Computed values

r²SCAN predicts that the 193Ir Mössbauer spectrum of ScIr5P in P4/mmm has a mean isomer shift δ with respect to metallic iridium of 0.06 mm/s.

r²SCAN gives the 193Ir Mössbauer resonance in FeRh5Ir6 in No. 71 a mean isomer shift δ with respect to metallic iridium of 0.48 mm/s.

r²SCAN predicts that the 193Ir Mössbauer resonance in Sr2Ir4InGe3 in No. 115 has a mean isomer shift δ with respect to metallic iridium of 0.09 mm/s.

r²SCAN predicts that the 193Ir Mössbauer resonance in Ti2CrIr2CuAl2 in No. 115 has a mean isomer shift δ with respect to metallic iridium of 1.08 mm/s.